Simulation summary

When B20 AlPt in P2$_1$3, #198 is calculated with r²SCAN, from the Fermi surface, the ⟨ħω_p⟩ is 2.91 eV.